DFT results

Task: estimate the DFT (r2SCAN) result for tetragonal LiCu2AlS4 in I-4, #82.
Answer: B0 63 GPa

Q: What does r2SCAN+rVV10 give for cubic Sr2TiTaO6 (111) in Fm-3m, #225?
A: The E_surf is 1.83 J m⁻².

Q: What does DFT (r2SCAN) give for rhombohedral HfW6O12 in R-3, #148?
A: The volume per atom is 12.4 A^3/atom.

Q: What does hybrid DFT (HSE06) give for orthorhombic In2Se3 in Cmc2_1, #36 (carriers: electrons)?
A: The smallest principal electron effective mass (HSE06) is 0.36 mₑ, the me* (HSE06, heaviest direction) is 0.41 mₑ, the assured electron density-of-states effective mass (HSE06) is 0.52 mₑ, the n-type Fermi surface complexity factor Nv*K* from HSE06 is 2.2, the assured n-type complexity factor calculated with the HSE06 hybrid functional is 1.7 and the HSE06 minimum direct CB1–CB2 splitting near the CBM is 0.30 eV.

Task: estimate the r2SCAN+rVV10, from the optical spectrum result for orthorhombic Er4HfAs2Se2S in Immm, #71.
Answer: conduction-electron plasma energy 4.95 eV

Task: estimate the DFT (r2SCAN) result for monoclinic LiYMgMoN4 in Pc, #7.
Answer: density 4.14 g/cm3 and cohesive energy of the solid 5.13 eV per atom

Q: What does r2SCAN+rVV10 give for ZnCN2 in I-42d?
A: The largest longitudinal-mode acousto-optic figure of merit is 3.42 10⁻¹⁵ s³/kg, the maximum n⁷p²/(ρv) for Brillouin scattering is 173.4 10⁻⁹ m² s/kg, the pressure coefficient of the mean refractive index is 8.87 10⁻³ per GPa and the largest stress-optical coefficient is 17.2 per TPa.

Q: What does r2SCAN+D4 give for orthorhombic Li2Ge2S5 in Pmm2, #25?
A: The shear modulus μ is 14 GPa and the elastic modulus (E) is 36 GPa.

Q: What does DFT (r2SCAN) give for rock-salt ThC?
A: The shear modulus μ is 78 GPa and the elastic modulus (E) is 196 GPa.

Q: What does SCAN give for ullmannite-type IrSbSe in P2_13, #198?
A: The enthalpy of formation is -0.52 eV per atom.

Task: estimate the DFT (r2SCAN) result for orthorhombic LuPd2Au2 in Cmmm, #65.
Answer: density 15.00 g/cm3, ΔE vs. competing phases 17 meV atom⁻¹, cohesive energy of the solid 4.60 eV per atom and density of states at the Fermi level 0.17 per eV per atom

Task: estimate the DFT (r2SCAN) result for hexagonal ScAlO3 in P6_3mc, #186.
Answer: enthalpy of formation -3.55 eV per atom

Q: What does DFT (r2SCAN) give for HgAl2SiSb4 in I-42m?
A: The density is 5.36 g/cm3, the ΔE vs. competing phases is 59 meV atom⁻¹ and the cohesive energy of the solid is 2.89 eV per atom.

Q: What does Meep, on r2SCAN+rVV10 with the gap of HSE06 give for Pb10Hf3Sn7O30 in R3 (gap: HSE06, wavelength: 193, period: 100, width: 27, height: 150)?
A: The wire grid polarizer contrast ratio at 193 nm is 41.5 dB and the TM transmittance of the wire-grid polarizer at 193 nm is 35 %.

Q: What does r2SCAN+rVV10 give for orthorhombic Na2AgSb in Cmcm, #63?
A: The shear modulus μ is 17 GPa and the elastic modulus (E) is 43 GPa.

Q: What does DFT (r2SCAN) give for BeSnN2 in Pna21?
A: The shear modulus μ is 104 GPa and the elastic modulus (E) is 258 GPa.